Ba4CaTe5 (R-3m) (+3% biaxial strain in the (0001) plane, other dimensions held) was studied in HSE06 hybrid DFT, where its average nearest-neighbor distance equals 3.507 Å, its d_min(Ba–first shell) equals 3.565 Å and its maximum distance from Ba to its first-shell neighbors equals 3.567 Å.